Computed values

compound	space group	theory	result
Mn5Ti(PO4)6	No. 1	r2SCAN+U shifted to the HSE06 gap	refractive index in the long-wavelength limit 1.94; ion-clamped dielectric constant 3.75; n(589 nm) 2.40; long-wavelength Δn 0.066; birefringence value (Δn) at λ = 589 nm 0.616; direct absorption edge (α = 1 μm⁻¹) 2.06 eV
LaMnInS3	Pnma	r2SCAN shifted to the HSE06 gap	refractive index in the long-wavelength limit 2.75; ion-clamped dielectric constant 7.58; n(589 nm) 3.22; long-wavelength Δn 0.063; birefringence value (Δn) at λ = 589 nm 0.289; direct absorption edge (α = 1 μm⁻¹) 2.17 eV
V2OF4	C2/c	r2SCAN+U shifted to the HSE06 gap	refractive index in the long-wavelength limit 2.10; ion-clamped dielectric constant 4.41; n(589 nm) 2.42; long-wavelength Δn 1.195; birefringence value (Δn) at λ = 589 nm 1.831; direct absorption edge (α = 1 μm⁻¹) 2.93 eV
K8H3Cl4F	No. 166	r2SCAN+rVV10 shifted to the HSE06 gap	refractive index in the long-wavelength limit 1.55; ion-clamped dielectric constant 2.40; n(589 nm) 1.57; long-wavelength Δn 0.004; birefringence value (Δn) at λ = 589 nm 0.003; Abbe no. 34
Sr2InRhO6	No. 14	r2SCAN shifted to the HSE06 gap	refractive index in the long-wavelength limit 2.64; ion-clamped dielectric constant 7.00; n(589 nm) 2.72; long-wavelength Δn 0.124; birefringence value (Δn) at λ = 589 nm 0.668; direct absorption edge (α = 1 μm⁻¹) 1.52 eV
KTl2NbO4	No. 31	r2SCAN+rVV10 shifted to the HSE06 gap	refractive index in the long-wavelength limit 2.04; ion-clamped dielectric constant 4.14; n(589 nm) 2.12; long-wavelength Δn 0.054; birefringence value (Δn) at λ = 589 nm 0.071; Abbe no. 16
C26H16N8O4	No. 2	r2SCAN+rVV10 shifted to the HSE06 gap	refractive index in the long-wavelength limit 2.19; ion-clamped dielectric constant 4.81; n(589 nm) 2.81; long-wavelength Δn 0.931; birefringence value (Δn) at λ = 589 nm 1.662; direct absorption edge (α = 1 μm⁻¹) 2.29 eV
La4OS4Cl2	No. 36	r2SCAN shifted to the HSE06 gap	refractive index in the long-wavelength limit 2.30; ion-clamped dielectric constant 5.29; n(589 nm) 2.40; long-wavelength Δn 0.052; birefringence value (Δn) at λ = 589 nm 0.064; Abbe no. 17
Sr5Ca3Mn5Ti3O24	No. 1	r2SCAN+U shifted to the HSE06 gap	refractive index in the long-wavelength limit 2.44; ion-clamped dielectric constant 5.94; n(589 nm) 2.69; long-wavelength Δn 0.029; birefringence value (Δn) at λ = 589 nm 0.090; direct absorption edge (α = 1 μm⁻¹) 2.36 eV
Tl2Pt(CN)4	No. 14	r2SCAN shifted to the HSE06 gap	refractive index in the long-wavelength limit 2.03; ion-clamped dielectric constant 4.10; n(589 nm) 2.12; long-wavelength Δn 0.056; birefringence value (Δn) at λ = 589 nm 0.104; Abbe no. 13
AgCuInCl6	C2	r2SCAN shifted to the HSE06 gap	refractive index in the long-wavelength limit 2.05; ion-clamped dielectric constant 4.21; n(589 nm) 2.64; long-wavelength Δn 0.108; birefringence value (Δn) at λ = 589 nm 0.458; direct absorption edge (α = 1 μm⁻¹) 2.03 eV
SrIr4Ga2Ge4	I-42m	r2SCAN shifted to the HSE06 gap	refractive index in the long-wavelength limit 4.40; ion-clamped dielectric constant 19.3; n(589 nm) 4.45; long-wavelength Δn 0.293; birefringence value (Δn) at λ = 589 nm 0.205; direct absorption edge (α = 1 μm⁻¹) 0.77 eV